DFT results

- Co8Ru4W2AlNb (I4mm, #107): DFT (PBEsol) computed energy band gap 0.00 eV
- BeLiNaGeSe4 (I-4, #82), under uniaxial strain of -1% in the [001] direction: SCAN0 computed direct gap E_g,dir 4.312 eV
- Ag8Ge (I4/mmm): DFT-LDA density of states N(E) averaged over approximately E_F ± 0.2 eV 0.236 states/eV per atom
- Ta2CoCuAl4 (R-3m): DFT (PBEsol) cell volume per atom 14.5 Å3/atom
- Mn2Hg2SeTe3 (P3m1, #156), lattice fixed to that of Hg2Zn2SeTe3: PBEsol+DMFT maximum long-time d-shell magnetic moment in the paramagnetic phase 4.278 μ_B, maximum instantaneous local moment of a d shell 4.334 μ_B
- SrGe2I6 (C2/m), -2% biaxial strain in the (001) plane: DFT-LDA energy difference ΔE with respect to the unstrained lattice 2.781 meV atom⁻¹, mean in-plane stress (negative in compression) -0.586 GPa
- C20H17N3O3 (P1, #1), 1.5 GPa: mTASK (remark: doubtful) m_h* (harmonic average over directions) 5.632 m_0
- InMn5 (Cmmm, #65), under uniaxial strain of -2% in the [010] direction: DFT (r2SCAN) (remark: doubtful: it relaxed to a cell whose proportions differ from the given one's by over 8%) cell volume per atom 16.1 Å3/atom
- Os2YGeP (I4mm, #107): vdW-DF2 density of states N(E) averaged over approximately E_F ± 0.2 eV 0.360 states/eV per atom
- Te (Pm-3m, #221), 3 GPa: GW (G0W0@PBEsol) density of states N(E) averaged over approximately E_F ± 0.2 eV 0.533 states/eV per atom, average band velocity magnitude at E_F 16.16 10⁵ m/s
- CdAg2SiSe4 (I-42m, #121): DFT (PBEsol) computed direct gap E_g,dir 0.325 eV
- MgEuSb (I4/mmm, #139): DFT (PBEsol) heat of formation -0.82 eV atom⁻¹